Calculated properties

With PBEsol, we obtain for Al₂As₂InN in Cm, No. 8 a formation energy per atom of -0.4 eV per atom.

With HSEsol, we obtain for Nb4Mo in I4/m (+1% biaxial strain in the (001) plane, other dimensions held) a density of electronic states g(E) within roughly 0.2 eV on either side of the Fermi level of 0.926 states/eV per atom.

With r2SCAN, we obtain for CrF₆Ni in R3̄, No. 148 (remark: without LO-TO splitting) a top zone-centre optical mode of 579 cm⁻¹.

Calculations on Co₂Cu₂MnPt in P4/mmm, No. 123 with LDA yield a calculated electronic band gap of 0.0 eV.